[DFT (r2SCAN)] Au5Sn (R32), +1.5% uniaxial strain along [0001] (remark: without LO-TO splitting): maximum zone-center phonon frequency (no LO-TO splitting) = 126 cm^-1
[PET-OMAD-S (machine-learned potential)] BiNa3Se4 (Cmmm) (remark: without LO-TO splitting): maximum zone-center phonon frequency (no LO-TO splitting) = 199 cm^-1
[DFT (r2SCAN)] InMn2AgTe4 (I-42m), biaxially strained by +1.5% in the (001) plane (remark: without LO-TO splitting): maximum zone-center phonon frequency (no LO-TO splitting) = 186 cm^-1
[DFT (PBEsol)] LuMgNO (P4/mmm) (remark: without LO-TO splitting): maximum zone-center phonon frequency (no LO-TO splitting) = 523 cm^-1
[PET-OMAD-S (machine-learned potential)] φ-In2Ag (I4/mcm), biaxially strained by -1.5% in the (110) plane (remark: without LO-TO splitting): maximum zone-center phonon frequency (no LO-TO splitting) = 192 cm^-1
[PET-OMat-S (machine-learned potential)] Sc2TeS (R3m) (remark: without LO-TO splitting): maximum zone-center phonon frequency (no LO-TO splitting) = 323 cm^-1
[DFT (PBEsol)] RbBC (P63/mmc) (remark: without LO-TO splitting): maximum zone-center phonon frequency (no LO-TO splitting) = 788 cm^-1
[SevenNet-0 (machine-learned potential)] Ca2InGaN2 (P4mm), at 3 GPa (remark: without LO-TO splitting): maximum zone-center phonon frequency (no LO-TO splitting) = 592 cm^-1
[DFT (r2SCAN)] Bi2CuNi (P-3m1) (remark: without LO-TO splitting): maximum zone-center phonon frequency (no LO-TO splitting) = 191 cm^-1
[hybrid DFT (HSE06)] LaMnSi3 (I4mm) (remark: without LO-TO splitting): maximum zone-center phonon frequency (no LO-TO splitting) = 420 cm^-1
[rVV10] PtHfS3Te (P3m1) (remark: without LO-TO splitting): maximum zone-center phonon frequency (no LO-TO splitting) = 307 cm^-1
[rVV10] orthorhombic SnSe (Pnma), -1.6% [100] uniaxial strain (remark: without LO-TO splitting): maximum zone-center phonon frequency (no LO-TO splitting) = 177 cm^-1
[DFT (PBEsol)] AlInPd2 (P4/mmm) (remark: without LO-TO splitting): maximum zone-center phonon frequency (no LO-TO splitting) = 286 cm^-1
[rVV10] Xe (P63/mmc), at 3 GPa (remark: without LO-TO splitting): maximum zone-center phonon frequency (no LO-TO splitting) = 95 cm^-1
[DFT (r2SCAN)] Nb3MoRu2 (Cmmm) (remark: without LO-TO splitting): maximum zone-center phonon frequency (no LO-TO splitting) = 252 cm^-1
[rVV10] Sb4Se4BrCl3 (P3m1) (remark: without LO-TO splitting): maximum zone-center phonon frequency (no LO-TO splitting) = 207 cm^-1